Calculated properties

HSE gives TiNb5C3 (space group R3) a formation enthalpy of -0.68 eV per atom. r²SCAN gives GaB2P2Sb (space group P3m1) a formation enthalpy of -0.02 eV per atom. HSE predicts that Sn3C (space group R-3m) (remark: doubtful: it includes the strain energy of another functional's geometry) has a formation enthalpy of 0.76 eV per atom. GGA-PBEsol gives LaAuS2 (space group Pmma) a formation enthalpy of -1.32 eV per atom. RPA@r2SCAN gives RuRhCdSn (space group F-43m) a formation enthalpy of -0.23 eV per atom. GGA-PBEsol predicts that ZrNiSi (space group Pnma) has a formation enthalpy of -0.98 eV per atom. HSE predicts that Pt2CuGe (space group Cmmm) (remark: doubtful: it includes the strain energy of another functional's geometry) has a formation enthalpy of -0.33 eV per atom. r²SCAN gives Mg2ZnAsClI2 (space group Pm) a formation enthalpy of -1.09 eV per atom. r²SCAN gives TiAg2In (space group P4mm) a formation enthalpy of -0.04 eV per atom. optB86b-vdW gives Ta2W4Mo (space group R-3m) (remark: doubtful: it includes the strain energy of another functional's geometry) a formation enthalpy of -0.12 eV per atom. r2SCAN+rVV10 gives Ta2V3Cu (space group R-3m) a formation enthalpy of -0.02 eV per atom. PET-OMAD-S (machine-learned potential) gives ZrAgAl (space group P-6m2) a formation enthalpy of -0.32 eV per atom. HSE gives In3PSb2 (space group I-4m2) a formation enthalpy of -0.22 eV per atom. GGA-PBEsol predicts that Mg2HfO4 (space group C2/m) has a formation enthalpy of -3.05 eV per atom. DFT-LDA gives KRbCa2AsSb (space group P4mm) (remark: doubtful: it includes the strain energy of another functional's geometry) a formation enthalpy of -0.85 eV per atom. GGA-PBEsol gives RuPt2 (space group I4/mmm) a formation enthalpy of 0.15 eV per atom. DFT-LDA predicts that ScAlTa2O8 (space group Imm2) (remark: doubtful: it includes the strain energy of another functional's geometry) has a formation enthalpy of -3.38 eV per atom. r²SCAN gives Zn2HgGe3As6 (space group C2) a formation enthalpy of -0.11 eV per atom. r²SCAN gives Na2Ag3F4Br (space group Cm) a formation enthalpy of -1.66 eV per atom. r2SCAN+SOC predicts that LiSrRhF6 (space group P312) has a formation enthalpy of -2.94 eV per atom. GGA-PBEsol predicts that Sr2SnO3Se (space group Ama2) has a formation enthalpy of -2.06 eV per atom. MACE-MPA-0 (machine-learned potential) gives ordered Ba0.5Sr0.5Ir2Ge2 (space group Cmmm) a formation enthalpy of -0.62 eV per atom. MS1 predicts that NbRh5 (space group Cmmm) (remark: doubtful: it includes the strain energy of another functional's geometry) has a formation enthalpy of -0.38 eV per atom. MACE-MPA-0 (machine-learned potential) predicts that ordered Mg0.2Zn0.8O (space group C2/m) has a formation enthalpy of -1.71 eV per atom. DFT-LDA predicts that Zr4Se7S (space group Cm) (remark: doubtful: it includes the strain energy of another functional's geometry) has a formation enthalpy of -1.36 eV per atom. HSE predicts that LaIr3Cu2 (space group P6/mmm) (remark: doubtful: it includes the strain energy of another functional's geometry) has a formation enthalpy of -0.32 eV per atom. PET-OMAD-S (machine-learned potential) gives Zn3S2Te (space group R3m) a formation enthalpy of -0.62 eV per atom. GGA-PBEsol gives Au3TaSe2Te2 (space group Cmm2) a formation enthalpy of -0.24 eV per atom. DFT-LDA gives ScIn2AlN4 (space group Amm2) (remark: doubtful: it includes the strain energy of another functional's geometry) a formation enthalpy of -1.12 eV per atom. GGA-PBEsol gives LiBSiO4 (space group I-4) a formation enthalpy of -2.67 eV per atom. r²SCAN predicts that Zn2Sn (space group Fm-3m) has a formation enthalpy of 0.16 eV per atom. HSE gives C2Si3 (space group Cm) a formation enthalpy of 0.56 eV per atom.